Q: What does r²SCAN+rVV10 give for Pb4AsPCl2 (P2/m)?
A: The E_form is -0.59 eV atom⁻¹.

Q: What does r²SCAN shifted to the HSE06 gap give for La2MoSiO8 (P2_1/c, monoclinic)?
A: The photon energy at which the direct absorption coefficient reaches 1 μm⁻¹ is 4.35 eV, the theoretical absorption onset energy minus bandgap is 0.19 eV, the photon energy at which the direct absorption coefficient reaches 10 μm⁻¹ is 5.25 eV, the 589 nm absorption coefficient due to k-conserving transitions is 0.00 per μm and the limiting efficiency of a 0.5-micrometre-thick solar cell based on the direct absorption spectrum is 0.0 %.

Q: What does r2SCAN give for the La-Rh-Ga compound La2RhGa12 (P4/nbm, tetragonal)?
A: The DOS at the Fermi level is 0.18 per eV per atom.

Q: What does r2SCAN give for MnFe6Al3 (P21/m)?
A: The bare plasma frequency ωpl is 3.95 eV, the RMS Fermi velocity is 3.92 ×10⁵ m/s, the bulk resistivity × electron mean free path is 16.1 ×10⁻¹⁶ Ω m², the minimum plasma frequency is 3.21 eV, the ωp,max is 4.42 eV and the ρλ product along the best axis is 12.4 ×10⁻¹⁶ Ω m².